[PBE0-D3(BJ)//ωB97X-D3(BJ)] gaseous GeH2(OMe), name: dihydrido(methoxo)germanium (remark: not checked against measurements): vertical ionization energy = 8.29 eV, adiabatic ionization potential = 7.32 eV, E(neutral) − E(anion) with both at the neutral equilibrium geometry = 0.96 eV, electron affinity E(optimized neutral) − E(optimized anion) = 1.76 eV, VDE (anion) = 2.46 eV
[HSE06 on r2SCAN geometries] a-InGaO (In:Ga = 3:1), In atom (bonded to 5 O; to 6 O without the defect; 2.62 Å from the defect) at an O vacancy (charge 0; the missing O was bonded to 2 In and 1 Ga; nearest metals Ga at 1.6 Å, In at 2.0 Å, In at 2.6 Å, In at 2.9 Å and In at 3.7 Å) (remark: such values missed their lab check, which had only other elements; a learned potential made the glass): ¹¹⁵In quadrupolar coupling constant C_Q = 244 MHz
[RPA+rSE@PBEsol//r2SCAN+rVV10] EtSH adsorbed on hydroxylated monoclinic ZrO2(-111), with 4.5 bridging OH per nm², coverage 0.75 per nm², intact (remark: not checked against measurements; at best metastable, as a reacted form is lower in r2SCAN+rVV10): electronic adsorption energy ΔE_ads, exothermic negative = -0.94 eV
[RPBE at r2SCAN's lattice] β-trisilicon tetranitride, Mg substitutional on Si, charge -2, Cs symmetry, local vibrational mode: the highest of 3, mostly of atoms other than the defect's Mg: wave number within the harmonic approximation = 1208 cm^-1
[transition-state theory on HSE06-D3(BJ)//r2SCAN+rVV10] Si(100)-(2×1) surface with one OH and one H per dimer and all OH groups aligned on one side of the row, reaction Si-H* + Ru(EtCp)2 → Si-Ru(EtCp)* + EtCpH (Ru(EtCp)2 = bis(ethylcyclopentadienyl)ruthenium) at a full inhibitor layer of (dimethylamino)trimethylsilane (bound by SiMe3(NMe2) + H* → SiC3H9* + C2H7N; 3.4 per nm²), 1.18 nm² cell, gas at 10 Pa (remark: not checked against measurements; crowded by its periodic images; from a constrained structure, not a true saddle; the final products' energy is unknown; with estimated vibrations): log10 of net reaction events per site per second at 150 °C, disregarding competing reactions = -88.5, log10 of net reaction events per site per second at 250 °C, disregarding competing reactions = -72.3, log10 of net reaction events per site per second at 350 °C, disregarding competing reactions = -61.2
[HSE06] α-aluminium oxide in R-3c, No. 167, Cu interstitial, charge +3, spin 1, about S6 symmetry, nucleus: O with 4 Al at 1.91 to 2.12 Å and 1 Cu at 1.92 Å, 1.92 Å from the atom with the most spin, mean of 6 alike: ¹⁷O HFC principal value Aii (lowest in magnitude) = -3.66 MHz, ¹⁷O HFC principal value Aii (second largest in magnitude) = -3.74 MHz, principal component of A(¹⁷O) with the largest absolute value = -48.3 MHz, A_iso^core(¹⁷O) = 11.7 MHz
[scalar-relativistic LDA] isolated neutral Nb–Mo atom pair, lowest electronic state found, relative to the separate atoms (remark: not checked against measurements): interaction energy at a separation of 0.3 Å = 10316.9 eV, interaction energy at a separation of 0.35 Å = 6988.0 eV, interaction energy at a separation of 0.4 Å = 4973.8 eV, interaction energy at a separation of 0.45 Å = 3489.7 eV, interaction energy at a separation of 0.5 Å = 2502.2 eV, interaction energy at a separation of 0.6 Å = 1397.3 eV
[r2SCAN + Boltzmann transport] N-covered hcp Ru(10-11), coverage of one N atom per surface cell, cut with its top layer 0.34 Å above the next, 105 Å² surface cell (remark: this method missed its lab check): 1 − p, with p the Fuchs specularity parameter (0 for specular reflection) = 0.675, excess resistivity × film thickness per surface, thick-film limit, mean over current directions = 6.09 μΩ cm nm, thickness-normalized surface resistivity contribution, Δρ·t per surface, thick film, [1-210] current direction = 5.60 μΩ cm nm, thickness-normalized surface resistivity contribution, Δρ·t per surface, thick film, [10-1-2] current direction = 6.58 μΩ cm nm, diffuse-scattering cross-section of a single defect = 16.1 Å², resistivity-thickness product increment from surface defects, per unit areal density (1 nm⁻²), referenced to the clean surface = 1.45 μΩ cm nm
[optB86b-vdW on r2SCAN geometries] WSi2 in I4/mmm, Au migration by the vacancy mechanism, on Si's site, paired with a vacancy of Si (remark: the same calculation in r2SCAN missed its lab check; may not be converged with the cell's size): diffusion activation energy at constant vacancy concentration = 0.78 eV
[optB88-vdW//rev-vdW-DF2] an adlayer of TaCp on Al-terminated Al3Ta(110), 1.86 nm² cell (remark: not checked against measurements): mean energy of formation per adsorbate from Ta(s), CH4(g) and H2(g) at 0.5 per nm² = 4.95 eV, mean energy of formation per adsorbate from Ta(s), CH4(g) and H2(g) at 1.1 per nm² = 4.56 eV, mean energy of formation per adsorbate from Ta(s), CH4(g) and H2(g) at 2.7 per nm² = 4.72 eV, mean energy of formation per adsorbate from Ta(s), CH4(g) and H2(g) at 4.3 per nm² = 5.15 eV
[DD-RSH-CAM] rutile SnO2 in P42/mnm, Sc on Sn's site: r_min(Sc–O), charge state q = +1 = 1.97 Å, displacement of Sc from the lattice site in charge state +1 = 0.29 Å, r_min(Sc–O), charge state q = 0 = 2.01 Å, displacement of Sc from the lattice site in charge state 0 = 0.16 Å, r_min(Sc–O), charge state q = -1 = 2.11 Å, displacement of Sc from the lattice site in charge state -1 = 0.00 Å
[DD-RSH-CAM] tetragonal BaTiO3 in P4mm, Si on O's site, on the 1b site with 2 Ti neighbours at a mean 2.05 Å (remark: the perfect host is probably unstable at 0 K; this charge state isn't settled): r_min(Si–O), charge state q = +4 = 1.62 Å, displacement of Si from the lattice site in charge state +4 = 1.48 Å, r_min(Si–O), charge state q = +2 = 1.68 Å, displacement of Si from the lattice site in charge state +2 = 1.24 Å, r_min(Si–O), charge state q = +1 = 1.69 Å, displacement of Si from the lattice site in charge state +1 = 1.13 Å
[r2SCAN] wurtzite AlN with B on 8.33% of the cation sites, stress-free, one quasi-random Al44B4N48 cell (remark: the same calculation in r2SCAN+rVV10 missed its lab check): kt^2 = 5.0 %
[r2SCAN] amorphous InGaZnO4 cooled from the melt at 270 K/ps, O atom (bonded to 1 In, 1 Ga and 1 Zn; 3.12 Å from the defect) at an O vacancy holding one H (charge -1; as H on metal; the missing O was bonded to 1 In and 2 Ga; nearest metals Ga at 1.7 Å, Ga at 1.8 Å, In at 2.5 Å, Ga at 3.4 Å and Zn at 3.4 Å) (remark: such values missed their lab check; a learned potential made the glass; metals trap two of the electrons, and in HSE06 such forms are almost never as stable as charge +1; includes a lasting rearrangement of the glass): NQCC C_Q for ¹⁷O = 4.55 MHz, asymmetry parameter η of the electric field gradient tensor = 0.57
[r2SCAN+rVV10] In-doped wurtzite Al0.75Sc0.25N with In on 2.08% of cation sites, stress-free, one quasi-random Al35Sc12InN48 cell: effective coordination number of Al = 4.0, mean interatomic distance from Al to its bonded neighbors = 1.903 Å, effective coordination number of Sc = 4.0, mean interatomic distance from Sc to its bonded neighbors = 2.074 Å, effective coordination number of In = 4.0, mean interatomic distance from In to its bonded neighbors = 2.116 Å
[r2SCAN+rVV10] Ruddlesden-Popper Sr2TiO4 with 2 Zr for Ti in 4 formula units, lowest arrangement found, stress-free, space group P21/c, the ideal Ruddlesden-Popper cell's axes a ≤ b (remark: not checked against measurements): lattice parameter a = 3.997 Å, lattice parameter b = 3.997 Å, unit-cell edge length c = 12.598 Å, V/Z = 100.63 Å³, mean metal–anion–metal bridging angle between octahedra = 174.9 degrees, max. cell-angle deviation from 90° = 0.1 degrees
[RPBE//rev-vdW-DF2] H* on Ir(111) with 7.8 pre-adsorbed O* per nm², 1.03 nm² cell (remark: the same calculation in rev-vdW-DF2 missed its lab check on clean surfaces): formation energy relative to H2(g) = 0.06 eV, E_ads − E_ads(clean surface), positive if weaker = 0.43 eV
[ωB97X-D3(BJ)] gaseous AsH(OH), name: hydrido(hydroxo)arsenic: zero point energy (ZPE) = 0.563 eV
[detailed balance with unit sticking on RPBE//rev-vdW-DF2] AlI3 adsorbed on the Al/Rh-terminated RhAl(110) surface (remark: the same calculation in rev-vdW-DF2 missed its lab check on binding energies; some starts fell apart, so it may be short-lived): log10 k_des (s⁻¹) at 200 °C = 1.0, log10 k_des (s⁻¹) at 300 °C = 3.7, log10 k_des (s⁻¹) at 400 °C = 5.6
[optB88-vdW//r2SCAN+rVV10] amorphous HfO2 with 6.7 OH per nm², reaction O-H* + HfCp2Me2 → O-Hf(C5H5)2Me* + CH4 (HfCp2Me2 = bis(cyclopentadienyl)dimethylhafnium) at a full inhibitor layer of acetic acid (bound by AcOH + OH* → C2H3O2* + H2O; 6.7 per nm²), less one molecule per cell,, 1.19 nm² cell (remark: not checked against measurements; a surface atom is drawn up, over an unknown barrier; one patch of a glass that a learned potential made): final-state energy with products adsorbed, relative to reactants at infinite separation = -1.90 eV, reaction energy between isolated reactants and isolated products = -1.59 eV
[transition-state theory on RPBE//r2SCAN+rVV10] otherwise H-passivated 4H-SiC(0001) surface with bilayer-high steps, reaction SiF4(g) → SiF3* + F* (dissociative adsorption) at two neighbouring atoms of a step's edge (bare C and bare C), 2.62 nm² cell (remark: r2SCAN+rVV10 missed its lab check on barriers; a barrierless path may exist; a spin crossing wasn't calculated): log10 of the reaction rate per free site in s⁻¹ from the gas at 1 Torr and 1100 °C = -4.3, log10 of the reaction rate per free site in s⁻¹ from the gas at 1 Torr and 1350 °C = -3.1, log10 of the reaction rate per free site in s⁻¹ from the gas at 1 Torr and 1600 °C = -2.3
[optB88-vdW//rev-vdW-DF2] NbH* → Nb* + H* on Si-terminated NbSi2(10-12) (remark: this method puts whole depositions too far uphill; the surface itself rearranges): reaction energy for separately adsorbed reactants and products = -0.04 eV
[B2GP-PLYP-D3(BJ)//ωB97X-D3(BJ)] gas-phase dissociative electron attachment e⁻ + SiCpMe3 → SiMe3 + Cp⁻ (remark: not checked against measurements): thermochemical onset at 0 K = 1.42 eV
[DD-RSH-CAM] tetragonal magnesium difluoride, W substitutional on Mg (remark: spin-orbit coupling matters here, and is left out; less sure for a partly filled d or f shell; the host's gap may be too wide): (+2/+1) charge transition level above the VBM = 6.65 eV, (+2/+1) charge transition level below the CBM = 7.56 eV, (+1/0) charge transition level above the VBM = 11.16 eV, (+1/0) charge transition level below the CBM = 3.04 eV, (0/-2) charge transition level above the VBM = 12.77 eV, (0/-2) charge transition level below the CBM = 1.43 eV
[r2SCAN on r2SCAN+rVV10 geometries] amorphous SiO2, one NH3 molecule, at one cell's bottleneck, in a ring of 9 Si and 9 O atoms, centred 2.48 Å from the nearest atom of the undisturbed glass, closest contact H to O 2.27 Å (remark: not checked against measurements; a learned potential made the glass): bottleneck energy of the easiest permeation path through the glass, relative to the permeant in vacuum = 0.17 eV, overall diffusion barrier along the optimal minimum-energy path (MEP) through the glass, referenced to the lowest-energy site = 0.80 eV
[r2SCAN + a Boltzmann size-effect model] CsCl-type ScAg, (111) top surface, current along [10-1], single crystal with fully diffuse surfaces (remark: not checked against measurements; its bulk resistivity comes from a calculation that missed its lab check): resistivity at 295 K for a film thickness of 5 nm = 31.9 μΩ·cm, resistivity at 295 K for a film thickness of 10 nm = 25.1 μΩ·cm, resistivity at 295 K for a film thickness of 20 nm = 21.9 μΩ·cm
[B2GP-PLYP-D3(BJ)//ωB97X-D3(BJ)] gaseous BCl2(OSiH3), name: dichloro(siloxy)borane (remark: not checked against measurements; the ion is at best metastable): electron affinity E(optimized neutral) − E(optimized anion) = -0.07 eV, VDE (anion) = 1.64 eV
[transition-state theory on r2SCAN-D4//PBE0-D3(BJ)] gas-phase reaction Rh(EtCp)(CO)2 + H2 → RhH(CO)2 + EtCpH (remark: not checked against measurements; the saddle lies below the separated products; oxidative addition wasn't searched): base-10 logarithm of the per-molecule reaction rate in s⁻¹ at 200 °C and p(co-reactant) = 100 Pa = -11.0, base-10 logarithm of the per-molecule reaction rate in s⁻¹ at 300 °C and p(co-reactant) = 100 Pa = -8.4, base-10 logarithm of the per-molecule reaction rate in s⁻¹ at 400 °C and p(co-reactant) = 100 Pa = -6.6
[rev-vdW-DF2//r2SCAN+rVV10] clean (110) facet of W, tetrakis(dimethylamido)hafnium adsorbed on a full inhibitor layer of 1,2-ethanedithiol (bound by ethanedithiol → C2H4* + 2 S* + H2; 2.0 per nm²), 1.48 nm² cell (remark: not checked against measurements; the inhibitors move aside, over an unknown barrier): molecular adsorption energy, E(surface + molecule) − E(surface) − E(molecule) = -0.85 eV
[r2SCAN+rVV10//rev-vdW-DF2] CCCCC* → CCC* + C2* on Al/Sc-terminated Al3Sc(111) (remark: the same calculation in rev-vdW-DF2 missed its lab check; the surface itself rearranges): energy barrier for the surface reaction from the adsorbed initial state = 1.32 eV
[r2SCAN+rVV10] InMe3 adsorbed on bare bixbyite In2O3(111), coverage 0.56 per nm², intact (remark: at best metastable, as a reacted form is lower in r2SCAN+rVV10): minimum C-In distance between adsorbate C and surface In = 2.40 Å, minimum In-O distance between adsorbate In and surface O = 2.19 Å, largest Δr(In–C) upon adsorption = 0.294 Å
[PBEsol on rescaled r2SCAN geometries] cubic copper in Fm-3m, No. 225, interstitial N paired with Ru substituting for Cu, 108-site supercell (remark: not checked against measurements): E_bind for the most energetically favourable geometry found (positive if bound) = 0.640 eV